{"formula": "CaMg2As2", "sg": "P-3m1", "case": "(10-12) facet, half a layer of Ca termination above Mg", "xc": "r2SCAN meta-GGA", "mean tensile surface stress (τ_11 + τ_22)/2 [N/m]": 0.2}
{"formula": "Ca2HfO4", "sg": "Pbam", "case": "vanadium substituting for Hf", "xc": "HSE06 hybrid DFT", "(0/+) charge transition level above the VBM [eV]": 1.66, "(0/+) charge transition level below the CBM [eV]": 3.80, "(-/0) charge transition level above the VBM [eV]": 3.10, "(-/0) charge transition level below the CBM [eV]": 2.36, "(2-/-) charge transition level above the VBM [eV]": 4.68, "(2-/-) charge transition level below the CBM [eV]": 0.78}
{"formula": "dithorium oxide phosphate", "sg": "Cmce", "case": "La substituting for Th (La_Th)", "xc": "r2SCAN with HSE06 band edges", "PL FWHM (300 K, electron capture, initial charge 0) [eV]": 0.79}
{"formula": "Cu2SiO3", "sg": "Imm2", "case": "(051) facet, CuO termination above half a layer of O and Si, from the bulk band edges", "xc": "r2SCAN meta-GGA", "ionization potential (IP) [eV]": 5.86}
{"formula": "Zr6SnBi2", "sg": "P-62m", "case": "(10-10) surface, ending in Zr over Bi", "xc": "r2SCAN meta-GGA", "WF [eV]": 3.64}
{"formula": "AgMgGaSe3", "sg": "Cm", "case": "Ga vacancy", "xc": "HSE06 hybrid DFT", "remark": "further charges may be stable", "(-/+) charge transition level above the VBM [eV]": 0.37, "(-/+) charge transition level below the CBM [eV]": 0.92, "(2-/-) charge transition level above the VBM [eV]": 0.98, "(2-/-) charge transition level below the CBM [eV]": 0.32}
{"formula": "MgB", "sg": "R-3m", "case": "(10-11) surface, ending in Mg over B", "xc": "r2SCAN meta-GGA", "outward relaxation of surface Mg atoms relative to the slab center [Å]": 0.85}
{"formula": "CsNb4Br11", "sg": "Pmma", "case": "Se substituting for Br (Se_Br), Wyckoff position 4j (0.09, 0.5, 0.22)", "xc": "r2SCAN+rVV10 with HSE06 band edges", "(0/+) charge transition level above the VBM [eV]": 0.06, "(0/+) charge transition level below the CBM [eV]": 1.03, "(-/0) charge transition level above the VBM [eV]": 0.89, "(-/0) charge transition level below the CBM [eV]": 0.20}
{"formula": "TiOCl", "sg": "Pmmn", "case": "(001) surface, ending in Cl over Ti", "xc": "r2SCAN+U+rVV10", "sphere-integrated magnetic moment of the topmost titanium atoms [μB]": 0.68}
{"formula": "gallium sesquitelluride", "sg": "Cc", "case": "Te on the Ga site (Te_Ga), Wyckoff position 4a (0.03, 0.25, 0.5)", "xc": "r2SCAN+rVV10 with HSE06 band edges", "(3-/2-) charge transition level above the VBM [eV]": 1.24, "(3-/2-) charge transition level below the CBM [eV]": 0.11}
{"formula": "zirconium(IV) pyrophosphate", "sg": "Pnnm", "case": "F substituting for O (F_O), site multiplicity 8, Wyckoff letter h, frac. coords 0.2 0.93 0.27", "xc": "HSE06 hybrid DFT", "remark": "The perfect crystal gains by a distortion that a defect or a carrier set off in another calculation, so it is probably unstable at 0 K, and these numbers are for the undistorted form", "(-/+) charge transition level above the VBM [eV]": 4.09, "(-/+) charge transition level below the CBM [eV]": 1.98}
{"formula": "La2RuRh3Si4", "sg": "P-4m2", "case": "neutral Rh vacancy, site 1c at 0.5 0.5 0.5, Rh-rich", "xc": "r2SCAN meta-GGA", "ΔE_f without atomic relaxation [eV]": 2.95, "ΔM_net [μB]": 0.0}
{"formula": "RbHoSe2", "sg": "R-3m", "case": "(10-11) facet, half a layer of Rb termination above Se", "xc": "r2SCAN+rVV10", "outward relaxation of surface Rb atoms relative to the slab center [Å]": 0.24}
{"formula": "bulk 2H-moly disulfide", "sg": "P63/mmc", "case": "diffusion of interstitial Au, q = +1", "xc": "r2SCAN meta-GGA", "remark": "r2SCAN's barrier changed by -0.11 eV from the smaller supercell to the larger, so it may not be converged in the cell's size", "2D migration barrier in the (0 0 1) plane [eV]": 0.29}
{"formula": "TaSn2", "sg": "Fddd", "case": "(010) facet, half a layer of Ta2Sn2 termination above Sn", "xc": "r2SCAN meta-GGA", "WF [eV]": 4.15}
{"formula": "4H-carborundum", "case": "Si-C pair (Si_C–C_i)", "xc": "HSE06 hybrid DFT", "remark": "Si_C–C_i(+2) has rearranged away from the named sites", "complex binding energy (Si_C× + C_i•• ⇌ (Si_C–C_i)••, positive = bound) [eV]": 3.24}
{"formula": "wurtzite ZnO", "sg": "P63mc", "case": "F on O's site next to N on O's site", "xc": "r2SCAN meta-GGA", "remark": "F_O–N_O(+5) has rearranged away from the named sites; F_O–N_O(+5) may not be converged", "(+/5+) charge transition level above the VBM [eV]": -1.03}
{"formula": "tetragonal strontium titanium trioxide", "sg": "I4/mcm", "case": "diffusion of the C_O-Vac_O complex, q = 0", "xc": "HSE06 hybrid DFT", "E_m (3D) [eV]": 2.18, "energy of the highest saddle point for an impurity jump [eV]": 2.18}
{"formula": "CrIr3", "sg": "Pm-3m", "case": "neutral Cr vacancy, Cr-rich", "xc": "r2SCAN meta-GGA", "formation enthalpy [eV]": 3.22}
{"formula": "Bi3InMo2O12", "sg": "C2/c", "case": "O vacancy defect (Vac_O), 8f site, fractional coordinates 0.1, 0.04, 0.72", "xc": "r2SCAN with HSE06 band edges", "remark": "further charges may be stable", "(0/2+) charge transition level above the VBM [eV]": 3.23, "(0/2+) charge transition level below the CBM [eV]": 0.73}
{"formula": "ordered Ga0.5Al0.5N", "sg": "Pmc21", "case": "(010) facet, GaN termination above AlN, from the bulk band edges", "xc": "r2SCAN meta-GGA", "conduction band minimum below the vacuum level [eV]": 2.66}
{"formula": "MgIrF6", "sg": "R-3", "case": "(01-12) facet, half a layer of F termination above 2 F and MgIr, from the bulk band edges", "xc": "r2SCAN meta-GGA", "conduction band minimum below the vacuum level [eV]": 7.08}
{"formula": "chromium gallium carbide", "sg": "P63/mmc", "case": "(10-11) facet, Cr termination above C", "xc": "r2SCAN meta-GGA", "WF [eV]": 4.25}
{"formula": "BiMn(AsO4)2", "sg": "Imm2", "xc": "r2SCAN meta-GGA", "net magnetization [μ_B/atom]": 0.00}
{"formula": "Cs2Bi2MnS5", "sg": "Pnma", "case": "(101) facet, S termination above Mn, from the bulk band edges", "xc": "r2SCAN+rVV10", "ionization potential (IP) [eV]": 4.71}
{"formula": "InGaZnO4", "sg": "P2/m", "case": "Ag migration by the interstitial mechanism, ordered crystalline, charge +1", "xc": "r2SCAN meta-GGA", "migration barrier E_m in the [0 1 0] direction [eV]": 0.38, "upper bound on the migration barrier in the (0 0 1) plane [eV]": 0.54, "upper limit on E_mig for 3D diffusion [eV]": 3.19}
{"formula": "kyanite-type Al2GeO5", "sg": "P-1", "case": "(010) surface, ending in Al2O4 over AlGe2O4, from the bulk band edges", "xc": "r2SCAN meta-GGA", "ionization potential (IP) [eV]": 7.40}
{"formula": "aluminium nitride", "case": "Al vacancy defect (Vac_Al), at the allowed chemical potentials that minimize its formation energy", "xc": "r2SCAN with HSE06 band edges", "formation energy with the Fermi level at midgap [eV]": 6.41}
{"formula": "KCuZrSe3", "sg": "Cmcm", "case": "(001) facet, half a layer of KCuSe termination above Se", "xc": "r2SCAN meta-GGA", "position of filled surface states above the valence band edge [eV]": 0.27, "E_CBM − E_SS (lowest unoccupied surface state) [eV]": 0.13, "mean tensile surface stress (τ_11 + τ_22)/2 [N/m]": 0.1}
{"formula": "Sc8C4N", "sg": "R-3m", "case": "dilute Ge solute", "xc": "r2SCAN meta-GGA", "remark": "it replaces N; with a chemical potential of -4.0 eV for the replaced atom", "impurity solution energy relative to its pure element [eV]": -0.60}
{"formula": "Li2TaNbO6", "sg": "R3", "case": "Ti substituting for Ta (Ti_Ta)", "xc": "r2SCAN with HSE06 band edges", "remark": "further charges may be stable", "number of unpaired spins in charge state +3": 0.00, "number of unpaired spins in charge state +2": 1, "number of unpaired spins in charge state -1": 0.00}
{"formula": "LiEu4B3N6", "sg": "Im-3m", "case": "neutral Eu vacancy defect (Vac_Eu), at the Eu-rich extreme", "xc": "r2SCAN meta-GGA", "formation enthalpy [eV]": 1.74}